r2SCAN gives antiperovskite Ca3GeN a formation energy of -0.87 eV/atom.
r2SCAN predicts that Pd2HfGa in P63/mmc has a formation energy of -0.77 eV/atom.
r2SCAN+rVV10 predicts that BiInS3 in P2_1/m, No. 11 has a formation energy of -0.59 eV/atom.
r2SCAN gives AlC3Nb4 MAX phase a formation energy of -0.65 eV/atom.
r2SCAN+rVV10 gives SbScTe3 in R3m, No. 160 a formation energy of -0.77 eV/atom.
r2SCAN predicts that C2HfZr3 in R-3m, No. 166 has a formation energy of -0.75 eV/atom.
HSE06 predicts that Be2Te3Zn in Cc, No. 9 has a formation energy of -0.53 eV/atom.
r2SCAN+rVV10 gives phenacite (Be2O4Si) a formation energy of -3.06 eV/atom. In experiments on it, the formation enthalpy is -2145.6 kJ/mol, or -3.1768 eV/atom (phenakite, 298.15 K).
r2SCAN gives AlCTa3 in Pm-3m, No. 221 a formation energy of -0.14 eV/atom.
r2SCAN predicts that Ba2BrP7 in P2_1/m, No. 11 has a formation energy of -0.94 eV/atom.
r2SCAN gives CeNbO4 in I41/a a formation energy of -3.38 eV/atom.
r2SCAN predicts that PbPr2Si2S8 in Cc has a formation energy of -1.44 eV/atom.
r2SCAN gives HfCr2 in Fd-3m a formation energy of 0.09 eV/atom.
r2SCAN+rVV10 predicts that Ga2GeO5 in P-1, No. 2 has a formation energy of -2.04 eV/atom.
r2SCAN gives As7Ga8N in F-43m, No. 216 a formation energy of -0.34 eV/atom.
r2SCAN predicts that N3W2 in Cm, No. 8 has a formation energy of -0.56 eV/atom.